Calculated properties

The (010) surface of SrAu2Sn2 (P21/m) (9.2 Å film) was studied in MACE-MPA-0 (machine-learned potential), where its surface energy σ equals 0.54 J/m².

Within HSE06, a (10-10)-oriented La2Sc surface (R32) (t_film = 5.3 Å) (remark: doubtful: it includes the strain energy of another functional's geometry) is found to have a surface energy σ of 0.82 J/m².

Within r2SCAN+D3(BJ)-ATM+SOC, the (110) surface of Cs5HF4 (I4/m) (6.7 Å film) (remark: doubtful: it includes the strain energy of another functional's geometry) is found to have a surface energy σ of 0.29 J/m².

The (110) surface of MgScRhPt (F-43m) (8.9 Å film) was studied in PET-MAD-S 1.6 (machine-learned potential), where its surface energy σ equals 1.59 J/m².

Within LDA, a (110)-oriented ordered NiGa0.8Al0.2 surface (P4/mmm) (t_film = 8.2 Å) (remark: doubtful: it includes the strain energy of another functional's geometry) is found to have a surface energy σ of 1.56 J/m².

Within PET-OMAD-S (machine-learned potential), the (10-10) surface of Y2ZrZn3 (P-3m1) (12.6 Å film) is found to have a surface energy σ of 1.24 J/m².

Within r2SCAN+D3(BJ), a (100)-oriented La8AuZn2 surface (C2/m) (t_film = 9.0 Å) is found to have a surface energy σ of 1.10 J/m².

Within MACE-MPA-0 (machine-learned potential), a (001)-oriented Ca2ZnO3 surface (Immm) (t_film = 14.5 Å) is found to have a surface energy σ of 1.35 J/m².

The (100) surface of CaCu2Al2 (I4/mmm) (8.3 Å film) was studied in r2SCAN, where its surface energy σ equals 1.13 J/m².

a (100)-oriented SrPdZnSn2 surface (P4/nmm) (t_film = 6.8 Å) was studied in PBEsol, where its surface energy σ equals 0.89 J/m².

a (100)-oriented Ti3Pt3Ge2Si surface (Imm2) (t_film = 8.3 Å) was studied in PBEsol, where its surface energy σ equals 2.20 J/m².

a (100)-oriented Cs2OsCl5Br surface (I4mm) (t_film = 14.6 Å) was studied in r2SCAN (remark: doubtful: the reference from which the result counts may be unsound), where its surface energy σ equals 0.09 J/m².